Computed values

crystal	case	functional	remark	principal ²³Na hyperfine value (smallest in size) [MHz]	principal ²³Na hyperfine value (middle in size) [MHz]	principal ²³Na hyperfine value (largest in size) [MHz]
MgO	pair made of a titanium substitutional on magnesium and a sodium substitutional on magnesium, charge -1, spin 1, about C2v symmetry, nucleus: Na with 6 O at 2.21 to 2.23 Å, part of the defect, 2.96 Å from the atom with the most spin	hybrid DFT (HSE06)	the isotropic part lacks core polarization	-0.76	-0.84	1.50